First-principles data

hexagonal potassium antimonide, biaxial ε∥ = +2%, (0001) plane
functional: HSE06@PBE
calculated bandgap energy: 0.91 eV
measured: K3Sb (hexagonal, P63/mmc): band gap 1.1 eV (n-type photocathode)

B1 aluminum nitride, biaxial ε∥ = -2%, (001) plane
functional: PBEsol
calculated bandgap energy: 4.49 eV
measured: unstrained AlN (hexagonal, P63mc): band gap 6.0 eV

HfGeO4 (I41/a)
functional: LDA
calculated bandgap energy: 4.16 eV

Fe2IP (R-3m)
functional: AM05
calculated bandgap energy: 0.00 eV